Within r²SCAN, V_O^0 (site 2 of 8) in ordered Mg0.5Cd0.25Zn0.25O (Cm) (32-atom host supercell) is found to have an average nearest-neighbor outward relaxation at the defect site of -0.029 Å and a largest host-atom relaxation distance of 0.496 Å.
V_Al^0 in ScInAlN3 (P3m1) (24-atom host supercell) was studied in LDA, where its average nearest-neighbor outward relaxation at the defect site equals 0.142 Å and its largest host-atom relaxation distance equals 0.172 Å.
A neutral Mo-on-W antisite in WMoTe4 (P-6m2) (24-atom cell) was studied in rev-vdW-DF2, where its average nearest-neighbor outward relaxation at the defect site equals -0.003 Å and its largest host-atom relaxation distance equals 0.006 Å.
Within GGA-PBEsol, a neutral Bi vacancy (site 1 of 2) in PbBi2TiO6 (R3) (30-atom cell) is found to have an average nearest-neighbor outward relaxation at the defect site of 0.303 Å and a largest host-atom relaxation distance of 0.890 Å.
V_Co^0 in SrCo2As2 (I4/mmm) (25-atom host supercell) was studied in GGA-PBEsol, where its average nearest-neighbor outward relaxation at the defect site equals -0.199 Å and its largest host-atom relaxation distance equals 0.205 Å.
Within r²SCAN, a neutral Ga-on-Al antisite in luzonite AlGa3As4 (P-43m) (64-atom cell) is found to have an average nearest-neighbor outward relaxation at the defect site of 0.000 Å and a largest host-atom relaxation distance of 0.002 Å.
Within GGA-PBE, V_Ti^0 (site 2 of 4) in TiSiC2 (P3m1) (48-atom host supercell) is found to have an average nearest-neighbor outward relaxation at the defect site of 0.187 Å and a largest host-atom relaxation distance of 0.247 Å.
Within LDA, V_Pt^0 in PtCu4 (R-3m) (35-atom host supercell) is found to have an average nearest-neighbor outward relaxation at the defect site of -0.050 Å and a largest host-atom relaxation distance of 0.051 Å.
V_Te^0 in alpha-germanium(II) telluride (R3m) (32-atom host supercell) was studied in GGA-PBE, where its average nearest-neighbor outward relaxation at the defect site equals -0.248 Å and its largest host-atom relaxation distance equals 0.265 Å.
Within LDA, V_Zr^0 in SrZrN2 (R-3m) (28-atom host supercell) is found to have an average nearest-neighbor outward relaxation at the defect site of 0.306 Å and a largest host-atom relaxation distance of 0.316 Å.
Within GGA-PBEsol, V_Sc^0 in L12 ScIn3 (32-atom host supercell) is found to have an average nearest-neighbor outward relaxation at the defect site of -0.063 Å and a largest host-atom relaxation distance of 0.063 Å.
La_Y^0 (site 1 of 3) in La2Y3LuO9 (Cm) (30-atom host supercell) was studied in GGA-PBE, where its average nearest-neighbor outward relaxation at the defect site equals 0.080 Å and its largest host-atom relaxation distance equals 0.141 Å.